Calculated properties

Q: What does DFT (r2SCAN) give for Hf₂Si in contact with Si (111), with segregated N?
A: The interface energy is 0.38 J/m².

Q: What does HSE06 with spin–orbit coupling give for Hg0.4375Zn0.5625S/Ge on Ge(110)?
A: The hole barrier from the first layer into the second is -1.521 eV, the calculated first layer's gap is 1.695 eV and the calculated second layer's gap is 0.716 eV.

Q: What does hybrid DFT (HSE06) give for a P4̄m2 Ga₂AsP (112) [zincblende (110)]/I4̄2d ZnSiAs₂ (110) heterostructure, fit 2 (remark: not checked against measurements)?
A: The valence offset (film less substrate) is -0.07 eV and the conduction offset (film less substrate) is 0.01 eV.

Q: What does r²SCAN+rVV10 give for a Pm3̄m YMg (100)/P4/nmm ZrS (001) junction?
A: The work of separation is 1.52 J/m², the shortest distance across is 2.62 Å and the contact potential is -0.24 eV.

Task: estimate the r²SCAN+rVV10 with HSE06 band edges result for a P2/c ScNbO₄ (010)/R3̄m MgCN₂ (011̄2) heterostructure.
Answer: valence offset (film less substrate) -1.54 eV and conduction offset (film less substrate) -1.43 eV

Q: What does a dielectric-dependent hybrid with spin–orbit coupling give for SrHf0.5Sn0.5O3/K0.5Ag0.5TaO3 on K0.5Ag0.5TaO3(001)?
A: The hole barrier from the first layer into the second is -0.825 eV, the calculated first layer's gap is 7.025 eV and the calculated second layer's gap is 3.584 eV.

Q: What does HSE06 with spin–orbit coupling give for In0.1875Ga0.8125As0.5625P0.4375/In0.4375Al0.5625As0.375P0.625 on GaAs(001)?
A: The electron barrier from the first layer into the second is 0.140 eV, the hole barrier from the first layer into the second is 0.356 eV, the calculated first layer's gap is 1.522 eV and the calculated second layer's gap is 2.019 eV.

Q: What does DFT (r2SCAN) give for hydrogen interstitial at the WSi₂(110)/Si(111) interface (1.95 x 10^14 cm^-2) (remark: another sort of site lies lower; a nearly equal site gives another shift; the contact is strongly strained; a lone dopant may differ; an idealized interface; this method failed its lab check)?
A: The segregation energy (from the interior of Si) is -1.19 eV, the segregation energy (from the interior of WSi2) is -1.20 eV and the partition energy (inside WSi2 less inside Si) is 0.01 eV.

Task: estimate the r²SCAN with HSE06's opening result for amorphous SiO2/largely crystalline HfO2 with an oxide layer of 75% Lu and 25% Ti (remark: a learned potential made the glass).
Answer: calculated slab gap 4.614 eV

Task: estimate the r²SCAN+rVV10 result for a P6/mmm YGa₂ (112̄0)/P1̄ Fe₃Al₂Si₃ (001) junction.
Answer: shortest distance across 2.34 Å and interface dipole -0.20 eV

Q: What does DFT (r2SCAN) give for Bi3Ba on amorphous HfO2 (remark: a learned potential made the glass; this method failed a lab check: effective work function on HfO₂)?
A: The effective work function is 3.541 eV.

Task: estimate the DFT (r2SCAN) result for Ti₃Ag deposited on a-HfO₂ (remark: a learned potential made the glass).
Answer: work function of the parted electrode 3.610 eV and unrelaxed work of separation 3.022 J/m²

Task: estimate the r²SCAN+rVV10 result for a P4̄m2 AlInAs₂ (112) [zincblende (110)]/P4̄m2 InGaAs₂ (112) [zincblende (110)] heterostructure, fit 2 (remark: not checked against measurements).
Answer: valence offset (film less substrate) -0.24 eV and conduction offset (film less substrate) 0.65 eV

Task: estimate the r²SCAN+rVV10 result for an Aea2 Si₂CN₄ (100)/Fm3̄m Cu (110) junction (remark: this method missed its lab check).
Answer: electronic permittivity of the film along the normal 2.89

Task: estimate the r²SCAN+rVV10 with HSE06 band edges result for a P4₂/nmc HfO₂ (001)/R3̄c GaF₃ (011̄2) heterostructure.
Answer: valence offset (film less substrate) 2.18 eV and conduction offset (film less substrate) 0.72 eV

Q: What does r²SCAN+rVV10 with HSE06 band edges give for the P6₃/mmc Pt₂B (0001)/Pnma YScO₃ (001) contact (remark: this method failed a lab check: a barrier's change between two metals on one substrate)?
A: The electron barrier is 3.22 eV and the hole barrier is 3.08 eV.